gold [Fm-3m, no. 225], Be_Au at the (111) CTB, referenced to the corresponding site in the bulk crystal by RPBE on rescaled r2SCAN geometries (VASP) (remark: not checked against measurements; a lower structure may be missing) => site energy at 0.0 Å from the fault center (hexagonal stacking) 0.005 eV, site energy at 2.4 Å from the fault center (cubic stacking) -0.002 eV
Rh [Fm-3m], solute Co on the (111) surface, unreconstructed, with the B step (close-packed, with a triangular microfacet), on the vicinal (332) surface with terraces 12.3 Å wide, one Co per 8.0 Å of step, relative to Co in place of a top-layer Rh atom in the terrace's middle by RPBE on rescaled PBEsol geometries (remark: not checked against measurements) => relative energy of the solute on a step-edge Rh lattice site -0.10 eV, relative energy of the solute on a first-layer Rh lattice site at the base of the step 0.03 eV, site energy as a step-attached adatom (extra Rh atom referenced to the bulk) 0.31 eV, energy of the terrace adatom site, with the extra Rh atom at its bulk chemical potential 0.91 eV
Cu [Fm-3m], solute Ga on the (100) surface, unreconstructed, with the step along [011], on the vicinal (9 -1 1) surface with terraces 11.4 Å wide, one Ga per 7.6 Å of step, relative to Ga in place of a top-layer Cu atom in the terrace's middle by RPBE on rescaled PBEsol geometries (remark: not checked against measurements) => relative energy of the solute on a step-edge Cu lattice site -0.05 eV, relative energy of the solute on a first-layer Cu lattice site at the base of the step 0.08 eV, site energy as a step-attached adatom (extra Cu atom referenced to the bulk) 0.12 eV, energy of the terrace adatom site, with the extra Cu atom at its bulk chemical potential 0.41 eV
scandium trialuminide [Pm-3m, no. 221], aluminum on a scandium site at an antiphase domain boundary lying on (111), with a 1/2[1-10] translation across the fault, measured from the value at its bulk site by RPBE on rescaled r2SCAN geometries (VASP) (remark: not checked against measurements; the reference site may not be converged) => relative energy of the site adjacent to 11 Al and 1 Sc atoms at a distance of 1.2 Å from the middle of the fault -0.650 eV, relative energy of the site adjacent to 12 aluminum atoms at a distance of 3.5 Å from the middle of the fault -0.143 eV
aluminum antimonide [F-43m, no. 216], Li interstitial at the (111) intrinsic stacking fault, charge q = +1, vs. its ground-state bulk site on the polar fault's lower-energy side by PBEsol on rescaled r2SCAN geometries (VASP) (remark: not checked against measurements; uncertain by about 0.005 eV from the potential step across the fault) => site energy E_site for a position adjacent to 3 Al and 3 Sb, offset 1.7 Å from the middle of the fault toward the cation-polar face -0.048 eV
cadmium selenide [P63mc, no. 186], Na substituting for Cd at the I2 intrinsic stacking fault on (0001), q = -1, with respect to the same defect in the bulk on the polar fault's low-energy side by HSE06 on r2SCAN geometries (VASP) (remark: not checked against measurements; uncertain by about 0.01 eV from the potential step across the fault) => site energy at 0.4 Å from the fault center toward the cation face (cubic stacking) 0.033 eV, relative defect energy ΔE at a cubic (k) site 3.1 Å from the fault mid-plane towards the anion-polar face 0.059 eV, E_site at d = 4.0 Å from the fault center (cation-face side, hexagonal layer) 0.008 eV